## Al3As2Sb (I-4m2)
AM05 results
frequency of the lowest Γ-point optical mode (negative values denote imaginary frequencies): 69.27 1/cm

## In2PAs (P3m1)
PET-OMAD-S (machine-learned potential) results
frequency of the lowest Γ-point optical mode (negative values denote imaginary frequencies): 45.82 1/cm

## Cr3Co3Ir2 (P-6m2)
SevenNet-l3i5 (machine-learned potential) results
frequency of the lowest Γ-point optical mode (negative values denote imaginary frequencies): 57.41 1/cm

## Si3Ge5 (P-43m), (001) biaxial strain, ε = -1%
GFN1-xTB (tight binding) results
frequency of the lowest Γ-point optical mode (negative values denote imaginary frequencies): 67.04 1/cm

## Sc5In2N7 (I-4m2)
PET-OMat-S (machine-learned potential) results
frequency of the lowest Γ-point optical mode (negative values denote imaginary frequencies): 64.98 1/cm

## Nb2SnPb3O9 (P-3m1)
SevenNet-l3i5 (machine-learned potential) results
frequency of the lowest Γ-point optical mode (negative values denote imaginary frequencies): -151.6 1/cm

## marcasite-type OsP2 (Pnnm), +1.6% [010] uniaxial strain
GGA-PBEsol results
frequency of the lowest Γ-point optical mode (negative values denote imaginary frequencies): 154.2 1/cm

## CoSe (P63/mmc)
vdW-DF-C09 results
frequency of the lowest Γ-point optical mode (negative values denote imaginary frequencies): 100.0 1/cm

## AlLa5O9 (R3)
MACE-MPA-0 (machine-learned potential) results
frequency of the lowest Γ-point optical mode (negative values denote imaginary frequencies): 47.98 1/cm

## BN (Fmm2), (010) biaxial strain, ε = -2.4%
optB88-vdW results
frequency of the lowest Γ-point optical mode (negative values denote imaginary frequencies): 695.4 1/cm

## Al2SeS (P-6m2)
PBE+D3(BJ) results
frequency of the lowest Γ-point optical mode (negative values denote imaginary frequencies): 25.35 1/cm
mean clamped-ion dielectric constant: 6.418

## YAgS2 (R-3m)
GGA-PBEsol results
frequency of the lowest Γ-point optical mode (negative values denote imaginary frequencies): 43.12 1/cm
mean clamped-ion dielectric constant: 8.355
polarization-averaged long-wavelength refractive index: 2.890
linear birefringence (e-ray index minus o-ray index): -0.184

## Ti2AgYO6 (I-42m)
MACE-MPA-0+D3(BJ) (machine-learned potential) results
frequency of the lowest Γ-point optical mode (negative values denote imaginary frequencies): -154.1 1/cm

## NbTaN2 (Imm2)
GGA-PBE results
frequency of the lowest Γ-point optical mode (negative values denote imaginary frequencies): 189.2 1/cm

## LuLaO3 (P3m1), (0001) biaxial strain, ε = +2.4%
MACE-MPA-0 (machine-learned potential) results
frequency of the lowest Γ-point optical mode (negative values denote imaginary frequencies): 78.37 1/cm

## AlGa2Sb3 (P3m1)
PET-MAD-S 1.6 (machine-learned potential) results
frequency of the lowest Γ-point optical mode (negative values denote imaginary frequencies): 29.19 1/cm